{"formula": "unsupported 8-cation-layer (011) slab cleaved from ferroelectric o-ZrO2 (Pca21)", "case": "polar axis [001], no adsorbates, faces labeled by the initial (as-cut) polarization direction", "xc": "r²SCAN+rVV10", "remark": "not checked against measurements; the film left that phase as it relaxed, and what it became depends on the search", "vertical distance from cation layer 1 to cation layer 2, counted from the surface with positive bound charge [Å]": 1.130, "vertical distance from cation layer 2 to cation layer 3, counted from the surface with positive bound charge [Å]": 2.514, "vertical distance from cation layer 3 to cation layer 4, counted from the surface with positive bound charge [Å]": 1.276, "vertical distance from cation layer 4 to cation layer 5, counted from the surface with positive bound charge [Å]": 2.417, "vertical distance from cation layer 5 to cation layer 6, counted from the surface with positive bound charge [Å]": 1.279, "vertical distance from cation layer 6 to cation layer 7, counted from the surface with positive bound charge [Å]": 2.510}
{"formula": "a free-standing (001) film of 6 cation layers cut from polar orthorhombic (Pca21) HfO2", "case": "polar axis c, with 2 × (O replaced by 2 F) on each face per 26 Å² cell, faces named by its polarization as cut", "xc": "r²SCAN+rVV10", "remark": "not checked against measurements; the film left that phase as it relaxed, and what it became depends on the search", "vertical distance from cation layer 1 to cation layer 2, counted from the surface with positive bound charge [Å]": 2.811, "vertical distance from cation layer 2 to cation layer 3, counted from the surface with positive bound charge [Å]": 2.307, "vertical distance from cation layer 3 to cation layer 4, counted from the surface with positive bound charge [Å]": 2.821, "vertical distance from cation layer 4 to cation layer 5, counted from the surface with positive bound charge [Å]": 2.307, "vertical distance from cation layer 5 to cation layer 6, counted from the surface with positive bound charge [Å]": 2.811}
{"formula": "unsupported 6-cation-layer (010) slab cleaved from ferroelectric o-Hf0.5Zr0.5O2 (Pca21)", "case": "polar along c, Hf and Zr ordered in alternate layers, after adsorption of 1 H2O on each face of the 27 Å² cell", "xc": "r²SCAN+rVV10", "remark": "not checked against measurements", "vertical distance from cation layer 1 to cation layer 2, counted from the surface and averaged over the upper and lower faces [Å]": 2.305, "vertical distance from cation layer 2 to cation layer 3, counted from the surface and averaged over the upper and lower faces [Å]": 2.699, "vertical distance from cation layer 3 to cation layer 4, counted from the surface and averaged over the upper and lower faces [Å]": 2.329}